Calculated properties

BEEF-vdW on rev-vdW-DF2 geometries gives an ordered monolayer of the phosphonic acid C6H7O3P (R-PO(OH)2 → RPO3H* + ½ H2, R = phenyl) on clean ruthenium (0001) surface (Γ = 4.54 molecules nm⁻², 2/cell) (remark: not checked against measurements) an energy change per molecule on reaction of the gas with the uncoated surface (negative if energy is released) of -1.67 eV and a work function of the unfunctionalized surface of 5.23 eV.
LAK on r2SCAN geometries predicts that an O atom (of a hydroxyl; neighbours Ga at 1.94 Å (which has 5 O), Zn at 2.25 Å (5 O), In at 2.39 Å (5 O); H at 0.969 Å; 0.97 Å from the defect) at an O vacancy holding two H (charge +2; as one H on metal and a hydroxyl; the missing O was bonded to 3 In and 1 Zn; nearest metals In at 2.0 Å, In at 2.3 Å, In at 2.4 Å, Zn at 2.4 Å and Zn at 3.0 Å) in amorphous-phase InGaZnO4 (remark: such values missed their lab check; a learned potential made the glass) has a ¹⁷O quadrupole coupling constant (C_Q) of -6.74 MHz and a quadrupolar asymmetry of 0.75.
harmonic transition-state theory on rev-vdW-DF2 predicts that the surface step Ti(NH)Cl3* + H* → Ti(NH)Cl2* + HCl* on the N/Ti-terminated (100) face of TiN (remark: this method missed its lab check on barriers; only an estimate, as no saddle converged; a reactant or product has no intact minimum) has a common logarithm of the rate constant of the forward reaction in s⁻¹ per site, at 200 °C and unit coverages of -14.8, a common logarithm of the rate constant of the forward reaction in s⁻¹ per site, at 300 °C and unit coverages of -9.6 and a common logarithm of the rate constant of the forward reaction in s⁻¹ per site, at 400 °C and unit coverages of -6.0.
ωB97M-V/SMD//B3LYP-D4 predicts that the third transition state in the aqueous cleavage of the Y-O bond of YCl2(H2O)-OY(OH)2(H2O) (a cluster model of Y2O3) by H2O2 (keeping its O-O bond) (3 further explicit waters, etchant at 1 mol/L, a path on which the metal first binds the new group; at this point: 2 H transfers) has an Y-O WBO (bond to leaving group) of 0.23, an intrinsic atomic orbital (IAO) charge on the Y center of 1.19 e and an intrinsic atomic orbital (IAO) charge of the departing oxygen of -0.68 e.
TASK predicts that an O vacancy near the interface of HfO2 on Si(001) (0.3 Å into the amorphous HfO2 from interface 1, the upper (001) face of Si against HfO2, at a site bonded to 1 Hf + 2 Si) (remark: one site in one model; shallow levels aren't counted; the defect moves or rebonds away from this site; a nearby site is lower) has a q for all E_F within the Si band gap of 0.00 e.
RPBE//rev-vdW-DF2 gives Mo(CO)6 on the (110) surface of molybdenum precovered with 4.6 NH species per nm² (supercell area of 1.75 nm²) (remark: the same calculation in rev-vdW-DF2 missed its lab check on clean surfaces) an E_ads (negative if bound) of -1.77 eV and an E_ads − E_ads(clean surface), positive if weaker of 0.29 eV.
r2SCAN+rVV10 predicts that the clean m-HfO2(-111) surface with an adsorbed Au_4 cluster (unreacted on the surface) (remark: this method missed its lab check; the flat form isn't level) has an energy of the heaped or upright form less the flat-lying form of 0.11 eV.
HSE06 predicts that B incorporated on the Zr sublattice (B_Zr) in HfZrO4 (HZO) [Cmmm, No. 65] has a nearest-neighbor B-O distance (charge state +3) of 1.40 angstrom, an off-centre displacement of the B atom at charge +3 of 1.12 angstrom, a nearest-neighbor B-O distance (charge state -1) of 1.40 angstrom and an off-centre displacement of the B atom at charge -1 of 1.21 angstrom.
RPBE//rev-vdW-DF2 predicts that N atom transfer from adsorbed CCN to the Al-terminated RuAl(100) surface, leaving C2* (remark: a much lower path may exist) has an E_a from the adsorbed reactant of 2.62 eV.
harmonic transition-state theory on rev-vdW-DF2 gives cyclo[CH2CH2CH2CHCH]_ads → cyclo[CH2CH2CHCHCH]_ads + H_ads at the iridium (211) surface (remark: this method missed its lab check on barriers) a log10(k_f/s⁻¹) at 200 °C of 11.5, a log10(k_f/s⁻¹) at 300 °C of 11.8, a log10(k_f/s⁻¹) at 400 °C of 12.1, a log₁₀(k_−1/s⁻¹), reverse step, per site with θ = 1 for each reacting adsorbate, T = 300 °C of 4.8 and a log10 of the reactive sticking coefficient at 300 °C of 0.0.
HSE06 at r2SCAN's lattice gives C on O's site in MgO [Fm-3m] (charge -2, Oh symmetry) an average C–Mg bond length over 6 bonds to the defect C of 2.056 angstrom.
B3LYP-D4/C-PCM with no outer waters gives MoF5(OH)⁻ (aq) (octahedral structure, 2S + 1 = 2) an oxygen–hydrogen bond length for the most positive hydrogen of 0.972 angstrom, an E_ZPE of 57.9 kJ mol⁻¹ and a number of atoms directly bonded to the molybdenum atom of 6.
r2SCAN+rVV10 gives one He atom in hydrogen-containing amorphous carbon (36 at.% H, cell formula C96H54) (transition state at the bottleneck of one cell, ring of 21 C atoms, centered 1.48 Å from the nearest atom of the unperturbed glass, shortest contact He–H 1.77 Å) (remark: the glass is a bond-switching model) a rigid-host harmonic ω_max of the guest of 540 cm^-1 and a 2nd highest harmonic frequency of the guest (host atoms fixed) of 210 cm^-1.
r2SCAN predicts that rock salt GaN with Zn on 16.7% of the cation sites and Ta on 8.33% of the cation sites (stress-free, one quasi-random Ga36Zn8Ta4N48 cell) (remark: not checked against measurements) has a unit-cell parameter a of 4.271 angstrom.
PBEsol (partly with r2SCAN force constants) + T-matrix and Boltzmann transport gives Cu in an interstitial position (Cu_i) in cubic boron arsenide (N_defect = 1e20 cm^-3, charge state +1, free-carrier scattering omitted) (remark: the same calculation in r2SCAN missed its lab check on dopants that give free carriers) an average rate of phonon scattering by defects at 1.5 THz of 0.45 ns⁻¹, an average rate of phonon scattering by defects at 2 THz of 2.4 ns⁻¹, an average rate of phonon scattering by defects at 3 THz of 140 ns⁻¹, an average rate of phonon scattering by defects at 4 THz of 63 ns⁻¹, an average rate of phonon scattering by defects at 6 THz of 53 ns⁻¹ and an average rate of phonon scattering by defects at 8 THz of 37 ns⁻¹.
rev-vdW-DF2 predicts that the band of the antisymmetric Si-O stretch of O bonded to two Si (one mode per cell) at the reacting site after the step O-H* + Si(nPr)Cl3 → O-Si(nPr)Cl2* + HCl on amorphous SiO2 with 4.1 OH per nm² (1.5 nm² cell) (remark: not checked against measurements; one small patch, and a learned potential made the glass; the product may have lower forms) has an integrated IR absorption intensity per cell, polarised along the surface normal of 210 km/mol.
r2SCAN+rVV10 on rev-vdW-DF2 geometries gives an ordered monolayer of the sulfonic acid C10H5F17O3S (R-SO3H → RSO3* + H*, R = 1H,1H,2H,2H-perfluorodecyl, H* on a surface anion) on adsorbate-free α-Al2O3(0001) (Γ = 3.41 molecules nm⁻², 2/cell) (remark: not checked against measurements) an energy change per molecule on reaction of the gas with the uncoated surface (negative if energy is released) of -3.78 eV.
HSE06 gives Pt incorporated on the Si sublattice (Pt_Si) in alpha-silicon nitride (at the 6c position, 4 × N at ⟨d⟩ = 1.74 Å, Δμ = 0 for every species exchanged, relative to its elemental phase) (remark: a hybrid suits this metal reservoir poorly; not checked against measurements) a defect formation energy at mid-gap of 7.73 eV, an energetically most favorable charge state, Fermi level halfway between VBM and CBM of -1 e, a ΔE_f(q = +2) with the Fermi energy at the VBM of 6.79 eV, a ΔE_f(q = +1) with the Fermi energy at the VBM of 7.07 eV, a ΔE_f(q = 0) with the Fermi energy at the VBM of 8.32 eV and a ΔE_f(q = -1) with the Fermi energy at the VBM of 10.80 eV.
PBEsol predicts that polar Pca2₁ Hf0.5Zr0.5O2 containing Cd on 9.38% of cation sites together with compensating O-site vacancies on 4.69% of O sites (cell and ions relaxed to zero stress, single Zr15Hf14Cd3O61 SQS cell, single-domain state, 1 along the long axis, 3 along P measured from the fluorite phase) (remark: not checked against measurements; the polar phase is strongly distorted; a more distorted form of the stress-free polar phase is lower) has an elastic stiffness constant C44 of 54 GPa, an elastic stiffness constant C55 of 48 GPa and an elastic stiffness constant C66 of 67 GPa.
LAK on r2SCAN geometries gives a Zn atom (with a share of the trapped electrons; neighbours O at 1.95 and 1.96 Å; nearest metal Zn at 2.59 Å; 1.35 Å from the defect) at an O vacancy (charge 0; the missing O was bonded to 1 In and 3 Zn; nearest metals Zn at 1.4 Å, Zn at 1.8 Å, Zn at 1.9 Å, In at 2.3 Å and Zn at 3.0 Å) in indium zinc oxide (amorphous, 1 In per 1 Zn) (remark: such values missed their lab check; a learned potential made the glass) a ⁶⁷Zn quadrupole coupling C_Q (eQV_zz/h) of 42.2 MHz and a quadrupolar asymmetry of 0.18.
ωB97M-V//ωB97X-D3(BJ) gives the gas-phase dissociation ZnCpCl → ZnCp + Cl (remark: not checked against measurements) a BDE at 0 K of 4.40 eV.
ωB97M-V//ωB97X-D3(BJ) gives the gas-phase reaction e + Se(SH)2 → SH⁺ + Se(SH) + 2e (remark: not checked against measurements) a thermodynamic threshold energy at 0 K of 12.53 eV.
HSE06 on r2SCAN geometries predicts that an O atom (bonded to 2 In and 1 Ga; to 3 In and 1 Ga without the defect; 2.47 Å from the defect) at an O vacancy (charge +2; the missing O was bonded to 3 In and 1 Ga; nearest metals In at 2.2 Å, Ga at 2.3 Å, In at 2.3 Å, In at 2.8 Å and Ga at 3.1 Å) in amorphous In-Ga oxide (In:Ga = 3:1) (remark: such values missed their lab check; a learned potential made the glass) has a ¹⁷O quadrupole coupling constant (C_Q) of 5.58 MHz.
r2SCAN with HSE06 band edges predicts that Ce incorporated on the La sublattice (Ce_La) in hexagonal lanthanum oxide [P-3m1, No. 164] (remark: such peaks were too low in GaN; not checked against measurements) has a luminescence band maximum for radiative capture of a hole by the defect with charge 0 of 2.12 eV.